{"compound": "aluminium nitride", "system": "palladium atom occupying an aluminum lattice site (Pd_Al), charge -2, spin 1/2, about Cs symmetry, nucleus: Al with 4 N at 1.82 to 1.91 Å, 3.11 Å from the atom with the most spin, mean of 2 alike", "method": "HSE06", "²⁷Al quadrupolar coupling constant [MHz]": -5.52, "asymmetry parameter of the electric-field-gradient (EFG) tensor": 0.17, "net unpaired spin inside the atomic Voronoi polyhedron [electrons]": 0.007, "atomic d spin population ρ_d (PAW sphere) [electrons]": 0.002}
{"compound": "theta-aluminum(III) oxide", "space_group": "C2/m, monoclinic", "system": "defect pair of the aluminum vacancy and a nitrogen atom occupying an oxygen lattice site (V_Al–N_O), charge -1, spin 1/2, on the Al site with 4 O at a mean 1.77 Å and the O site with 3 Al at a mean 1.79 Å, about C1 symmetry, nucleus: Al with 3 O at 1.74 to 1.78 Å and 1 N at 1.89 Å, 1.89 Å from the atom with the most spin", "method": "HSE06", "remark": "this charge is never the stable one", "²⁷Al quadrupolar coupling constant [MHz]": 11.2, "asymmetry parameter of the electric-field-gradient (EFG) tensor": 0.33, "net unpaired spin inside the atomic Voronoi polyhedron [electrons]": 0.008, "net s-electron spin within the atom's projector augmented-wave sphere [electrons]": -0.002, "atomic d spin population ρ_d (PAW sphere) [electrons]": 0.004}